According to HSE06 (partly with r²SCAN force constants) + T-matrix and Boltzmann transport, interstitial Ti in BN [F-43m] (neutral, 1e20 defects/cm³) (remark: the same calculation in r2SCAN missed its lab check; from a small supercell, whose images affect the defect strongly) has a mean defect-induced phonon scattering rate at 3 THz of 0.74 ns⁻¹, a mean defect-induced phonon scattering rate at 4 THz of 2.7 ns⁻¹, a mean defect-induced phonon scattering rate at 6 THz of 24 ns⁻¹, a mean defect-induced phonon scattering rate at 8 THz of 300 ns⁻¹, a mean defect-induced phonon scattering rate at 12 THz of 200 ns⁻¹ and a mean defect-induced phonon scattering rate at 16 THz of 240 ns⁻¹.
At the r²SCAN + T-matrix and Boltzmann transport level, O replacing Sb in cubic AlSb (off-centre O configuration, q = +1, n_def = 1 × 10^20 cm^-3, phonon–electron scattering omitted) (remark: this method missed its lab check on dopants that give free carriers; the defect's scattering is probably a little low) shows a mean defect-induced phonon scattering rate at 0.5 THz of 0.41 ns⁻¹, a mean defect-induced phonon scattering rate at 1 THz of 8.9 ns⁻¹, a mean defect-induced phonon scattering rate at 1.5 THz of 82 ns⁻¹, a mean defect-induced phonon scattering rate at 2 THz of 98 ns⁻¹ and a mean defect-induced phonon scattering rate at 3 THz of 120 ns⁻¹.
At the PBEsol (partly with r²SCAN force constants) + T-matrix and Boltzmann transport level, Mg at an interstitial site in tetragonal GeO2 (charge +2, defect conc. 1E20 cm-3, w/o free-carrier scattering) (remark: the same calculation in r2SCAN missed its lab check on dopants that give free carriers; the defect's scattering is probably a little low) shows a mean defect-induced phonon scattering rate at 1.5 THz of 3.6 ns⁻¹, a mean defect-induced phonon scattering rate at 2 THz of 13 ns⁻¹, a mean defect-induced phonon scattering rate at 3 THz of 82 ns⁻¹, a mean defect-induced phonon scattering rate at 4 THz of 200 ns⁻¹, a mean defect-induced phonon scattering rate at 6 THz of 140 ns⁻¹ and a mean defect-induced phonon scattering rate at 8 THz of 130 ns⁻¹.
According to HSE06 (partly with r²SCAN force constants) + T-matrix and Boltzmann transport, Sn replacing As in cubic GaAs (charge state +1, 2 unpaired electrons, free-carrier scattering neglected, defect concentration 1 × 10²⁰ cm⁻³) (remark: the same calculation in r2SCAN missed its lab check on dopants that give free carriers; the defect's scattering is probably a little low; leaves out scattering by the defect's spin or reorientation; rough, as its electronic state depends on the k-points) has a mean defect-induced phonon scattering rate at 0.5 THz of 0.048 ns⁻¹, a mean defect-induced phonon scattering rate at 1 THz of 1.1 ns⁻¹, a mean defect-induced phonon scattering rate at 1.5 THz of 15 ns⁻¹, a mean defect-induced phonon scattering rate at 2 THz of 110 ns⁻¹, a mean defect-induced phonon scattering rate at 3 THz of 62 ns⁻¹ and a mean defect-induced phonon scattering rate at 4 THz of 28 ns⁻¹.
According to HSE06 (partly with r²SCAN force constants) + T-matrix and Boltzmann transport, interstitial B in diamond cubic Si [Fd-3m] (charge -1, no free-carrier scattering, 1e20 defects/cm³) (remark: the same calculation in r2SCAN missed its lab check on dopants that give free carriers; rough, as its electronic state depends on the k-points) has a mean defect-induced phonon scattering rate at 1 THz of 0.30 ns⁻¹, a mean defect-induced phonon scattering rate at 1.5 THz of 1.8 ns⁻¹, a mean defect-induced phonon scattering rate at 2 THz of 8.4 ns⁻¹, a mean defect-induced phonon scattering rate at 3 THz of 120 ns⁻¹, a mean defect-induced phonon scattering rate at 4 THz of 140 ns⁻¹ and a mean defect-induced phonon scattering rate at 6 THz of 120 ns⁻¹.
At the r²SCAN + T-matrix and Boltzmann transport level, Cr on Ga's site in ZnInGaO4 [R3m] (ordered model, charge +1, 2 unpaired electrons, no free-carrier scattering, 1e20 defects/cm³) (remark: this method missed its lab check on dopants that give free carriers; the defect's scattering is probably a little low; leaves out scattering by the defect's spin or reorientation; the real, disordered material conducts heat much less well) shows a mean defect-induced phonon scattering rate at 0.5 THz of 0.0044 ns⁻¹.